Calculated properties

ordered InSe0.75S0.25 [No. 8] was studied in HSE06+D3(BJ), where its calculated minimum vertical band gap equals 1.274 eV, its hole effective mass mh* harmonically averaged over directions equals 0.265 m_0, its VRH shear modulus G equals 18.76 GPa, its Young's modulus (Voigt–Reuss–Hill average) equals 47.38 GPa and its ν (Hill average) equals 0.263.

Within mTASK, CsGeSbCl6 [No. 149] (remark: doubtful) is found to have an electron effective mass of 1.58 m_0.

Li6PN [No. 187] (1 + 1 superlattice) was studied in PET-OMat-S+D3(BJ) (machine-learned potential), where its ΔEf equals -0.59 eV/atom.

Pd5AlGe [P4/mmm] was studied in DFT-r2SCAN, where its mass per unit volume equals 9.809 g/cc, its average nearest-neighbor distance equals 2.565 Å, its cell parameter a equals 3.964 Å, its lattice parameter c equals 6.805 Å and its average of the 12 shortest interatomic distances from the Al site equals 2.757 Å.

Within DFT (LDA), ordered CuIn0.5Ga0.5W2O8 [No. 5] (remark: doubtful: it includes the strain energy of another functional's geometry) is found to have an excess enthalpy over a mechanical mixture of C2/c CuInW2O8 and C2/c CuGaW2O8 of 9.651 meV atom⁻¹.

Within PET-OMAD-S (machine-learned potential), Ta4Pd [No. 69] is found to have a ΔEf of -0.11 eV/atom.

Within DD-RSH-CAM, ordered Ba0.25Ca0.75Se [No. 123] (at 2 GPa) is found to have a calculated bandgap energy of 3.37 eV.

Within SOGGA, Ba2HgP2 [No. 139] (remark: without LO-TO splitting) is found to have a top zone-centre optical mode of 341 cm⁻¹.